Calculated properties

According to scalar-relativistic CCSD(T), an isolated pair of neutral Fe and Te atoms (lowest electronic state found, head-on collision, by centre-of-mass energy) (remark: not checked against measurements; less sure, as one determinant describes the pair poorly) has a distance of closest approach r0 at E = 100 eV of 1.109 angstrom.